* CaMgAg (Pnma), (001) surface, ending in Mg over Ag: r2SCAN out-of-plane displacement of outer magnesium atoms (positive away from the slab centre) -0.10 Å
* alpha-cristobalite GeO2, N atom occupying an O lattice site: r²SCAN with HSE06 band edges ZPL for capture of a valence-band hole (initial charge state -1) 3.47 eV, lattice relaxation energy for hole capture by the -1 charge state 1.07 eV, mean energy of the phonons coupled to hole capture by a centre of charge -1 71 meV, Huang–Rhys factor (lower bound) for hole capture in the -1 charge state 15.1, crossing-point barrier for nonradiative multiphonon hole capture by the center in charge state -1 1.35 eV, emission peak energy for radiative hole capture in charge state -1 2.41 eV
* 2H delafossite AgCoO2, vacant Co site: HSE06 (+1/0) level relative to the valence band maximum 0.61 eV, (+1/0) level's depth below the conduction band minimum 2.15 eV, (0/-1) level relative to the valence band maximum 1.28 eV, (0/-1) level's depth below the conduction band minimum 1.49 eV, (-1/-2) level relative to the valence band maximum 1.54 eV, (-1/-2) level's depth below the conduction band minimum 1.22 eV
* rhombohedral YOF, interstitial Mo atom: HSE06 (remark: further charges may be stable) (+6/+5) level relative to the valence band maximum 0.74 eV, (+6/+5) level's depth below the conduction band minimum 5.90 eV, (+5/+4) level relative to the valence band maximum 1.00 eV, (+5/+4) level's depth below the conduction band minimum 5.64 eV, (+4/+3) level relative to the valence band maximum 1.88 eV, (+4/+3) level's depth below the conduction band minimum 4.76 eV
* AlN, defect pair of a Be atom occupying an Al lattice site and a Si atom occupying an Al lattice site: r2SCAN (remark: at or just beyond a band edge in HSE06) (0/-2) level relative to the valence band maximum 5.37 eV
* Sr3ZnRhO6 (11-20) (R-3c), terminated by 2 Sr, with 2 O beneath: r2SCAN work function 2.5 eV
* CoPd2Pt (1 0 0) (P4mm), PdPt-terminated, with CoPd beneath: r2SCAN work function 4.7 eV
* YCuS2 (Pnma): r2SCAN formation energy from the elements -1.6 eV/atom
* Sr2YSbO6 (P21/c): r2SCAN formation energy from the elements -2.9 eV/atom
* Mg2VN3 (Cmc21), vanadium-on-Mg antisite: r²SCAN with HSE06 band edges (remark: further charges may be stable) ZPL for capture of a valence-band hole (initial charge state +1) 1.63 eV, lattice relaxation energy for hole capture by the +1 charge state 0.50 eV, mean energy of the phonons coupled to hole capture by a centre of charge +1 84 meV, Huang–Rhys factor (lower bound) for hole capture in the +1 charge state 5.9, crossing-point barrier for nonradiative multiphonon hole capture by the center in charge state +1 0.65 eV, emission peak energy for radiative hole capture in charge state +1 1.14 eV
* Sr2InTaO6 (I4/m), Li atom occupying a Sr lattice site: r²SCAN with HSE06 band edges (remark: The perfect crystal gains by a distortion that a defect or a carrier set off in another calculation, so it is probably unstable at 0 K, and these numbers are for the undistorted form) emission FWHM at room temperature for electron capture in charge state 0 0.68 eV
* LaMg2NbN4 (Pmn21), Ti on Nb's site: r²SCAN with HSE06 band edges (+3/+2) level relative to the valence band maximum 0.37 eV, (+3/+2) level's depth below the conduction band minimum 3.13 eV, (0/-1) level relative to the valence band maximum 0.87 eV, (0/-1) level's depth below the conduction band minimum 2.63 eV